First-principles data

r²SCAN+rVV10 predicts that the reaction H* + H* → H2(g) (recombinative desorption; both atoms leave one Ge atom) with both atoms from the first of two neighbouring top atoms that aren't dimerised (GeH-H and GeH-H) on H-covered Si(001)-2×1, with its top layer of Ge (2.36 nm² cell) has a transition-state interatomic distance of the H–H bond made in the reaction of 1.23 Å, a TS bond length of the shorter of the two Ge–H bonds that are cleaved of 1.59 Å, a TS bond length of the longer of the two Ge–H bonds that are cleaved of 1.71 Å and a lower bound on the imaginary mode frequency at the first-order saddle point of 1122 cm⁻¹.
r²SCAN+rVV10 predicts that the reaction O-H* + SiH(NMe2)3 → O-Si(NMe2)3* + H2 (first ligand exchange) on silanol-terminated SiO2(101) in the α-cristobalite structure, αOH = 4.9 OH/nm² (single silanols only) (1.63 nm² cell) has a transition-state interatomic distance of the H–H bond made in the reaction of 0.96 Å, a d(Si–O) at the TS (bond formed) of 1.99 Å, a d(O–H) at the TS (bond cleaved) of 1.25 Å, a d(Si–H) at the TS (bond cleaved) of 1.68 Å and a lower bound on the imaginary mode frequency at the first-order saddle point of 1006 cm⁻¹.
r²SCAN+rVV10 predicts that the reaction Si-H* + SiH3Me → Si-SiH2Me* + H2 (SiH3Me = methylsilane) on H-passivated Si(100)-2×1 with each dimer atom bonded to one H (1.18 nm² cell) has a H-H separation at the saddle point (bond formed in the reaction) of 0.80 Å, a Si-Si separation at the saddle point (bond formed in the reaction) of 3.71 Å, a shorter of the two scissile silicon–hydrogen bond distances at the transition state of 2.10 Å, a silicon–hydrogen distance in the transition state for the longer of the two such bonds broken in the reaction of 2.41 Å and a minimum possible magnitude of the transition state's imaginary frequency of 324 cm⁻¹.
r²SCAN+rVV10 gives the reaction H2 → H* + H* (dissociative adsorption) on clean molybdenum (110) surface (1.12 nm² cell) a d(H–H) at the TS (bond cleaved) of 1.04 Å and a lower bound on the imaginary mode frequency at the first-order saddle point of 691 cm⁻¹.